Computed values

PBE0 predicts that YCuOSe in No. 129 has a calculated band gap E_g of 3.08 eV. When YCuOSe (P4/nmm) is measured, the optical gap is 2.58 eV (polycrystal, bulk). DFT (r2SCAN) predicts that E-phase TiNiSi has a bulk modulus K of 187 GPa. DFT (r2SCAN) gives Pt3Ge2 in No. 62 (remark: −0.17 eV on another face) an E_ads(H) from r2SCAN of -0.40 eV. r²SCAN+U gives a (10-14) slab of rhodochrosite (MnCO3) a specific surface energy of 0.51 J/m^2. DFT (r2SCAN) gives a ScCoSi(101) slab in No. 62 (remark: on (101), N next to Sc, H to Co and Sc) a kinetic barrier to dissociation of surface-bound NH3 with the r2SCAN meta-GGA of 0.62 eV and a r2SCAN saddle-point energy for NH3 dissociation of -0.486 eV. DFT (PBEsol) predicts that Ti3C2N in Immm has a net magnetization of 0.00 μB per atom. DFT (r2SCAN) gives an AgTaN2(112) slab in No. 122 a specific surface energy of 1.57 J/m^2. a search for hops corrected in HSE06 (with a learned potential, which alone relaxed some or all structures) predicts that MnTaO4 in No. 2 (remark: here with no correction for the supercell's size) has an O vacancy migration barrier along the lowest-energy path (HSE06) of 1.66 eV. r²SCAN+U gives Cu16Cd7ZnO32 in No. 82 a modulus of rigidity (G) of 56 GPa and an E-modulus of 149 GPa. DFT (PBEsol) gives CaAl2O4 in No. 4 (compare: structure) a band gap calculated with the PBEsol functional of 4.23 eV. DFT (r2SCAN) gives a Pt3Cd(110) slab in No. 221 a specific surface energy of 1.50 J/m^2. DFT (r2SCAN) predicts that an In2TeSe2(100) slab in No. 109 has a VBM depth below vacuum of 5.40 eV. DFT (r2SCAN) gives Cd2AuAlS4 in No. 121 a net magnetization of 0.00 μB per atom. DFT (LDA) predicts that Zr3ZnO in No. 63 has a net magnetization of 0.00 μB per atom. DFT (r2SCAN) predicts that a CrB-type YbSi(010) slab has a molecular NH3 adsorption energy (DFT, r2SCAN) of -0.79 eV. DFT (r2SCAN) gives Na2VO3 in No. 62 a modulus of rigidity (G) of 38 GPa and an E-modulus of 97 GPa. an optimally tuned hybrid with spin-orbit coupling gives Sc2Ge2O7 in No. 227 a calculated band gap E_g of 6.35 eV. DFT (r2SCAN) gives the (100) surface of V6IrAl in Pm-3 a specific surface energy of 2.74 J/m^2. DFT (r2SCAN) predicts that CaAgF3 in No. 161 has a volume per atom of 15.5 Å3/atom. r²SCAN+rVV10 predicts that the (011) surface of Cs3HTe2 in P21/c has a specific surface energy of 0.22 J/m^2. DFT (r2SCAN) gives a 2H-ZnSe(11-20) slab a specific surface energy of 0.37 J/m^2. Experimentally, ZnSe (F-43m) has a surface energy of 0.6 J/m² ((110) face, fracture energy, fracture experiments). DFT (r2SCAN) gives a MnSiB(011) slab in No. 11 an E_vac − E_F of 4.91 eV. hybrid DFT (HSE06) predicts that PbGa2O5 in No. 63 has a calculated band gap E_g of 2.35 eV. learned potential, on a structure that it relaxed and DFT didn't gives a LiMnI3(001) slab in No. 12 (slab: large) an adsorption energy of CO predicted by a machine-learned interatomic potential on its own optimized structure, with no DFT optimization of -0.11 eV. DFT (r2SCAN) gives VAsO4 in No. 60 a ρ_calc of 4.10 g/cc, a signed distance to the hull of all other phases (positive above) of 143 meV/atom and an energy of cohesion of 4.98 eV per atom. DFT (r2SCAN) predicts that a ZrPdAs(120) slab in No. 59 has a specific surface energy of 1.42 J/m^2. DFT (r2SCAN) predicts that Cu8C in No. 225 has a net magnetization of 0.00 μB per atom. r²SCAN+rVV10 predicts that Y2AsO in No. 59 has a bulk modulus K of 94 GPa. DFT (PBEsol) predicts that Hf3B4 in Immm has a net magnetization of 0.00 μB per atom. r²SCAN+U predicts that dehydrated dioptase (CuSiO3) has a maximum local magnetic moment of 0.71 Bohr magnetons, a saturation magnetization of 0.00 T and a lowest energy among non-FM spin configurations, referenced to FM of -14 meV per magnetic atom. r²SCAN+rVV10 gives Sr3La(CN2)2F5 in P1 a volume per atom of 16.3 Å3/atom. DFT (r2SCAN) gives Ti2TaSi6 in No. 21 an average energy of a set of vacancies of 2.84 eV.